r2SCAN run on orthorhombic Lu3Tl5 (Cmcm, #63) finished: avg. Bader vol. (Lu) = 17.6 Å3, avg. Bader vol. (Tl) = 30.3 Å3